Calculations on Ta((CH3)3CN)(HN(CH3)2)(NH) adsorbed on N-terminated ε-TaN(10-11) with rev-vdW-DF2 yield a shortest adsorbate-to-substrate Ta–N bond distance of 2.15 angstrom, a minimum Ta(ads)-Ta(surf) bond distance of 2.79 angstrom, a shortest adsorbate-to-substrate N–Ta bond distance of 2.09 angstrom, a maximum C–C bond distance in the adsorbate of 1.54 angstrom, a length of the longest Ta-N bond within the adsorbed species of 2.26 angstrom and an intra-adsorbate C–N bond length of 1.48 angstrom.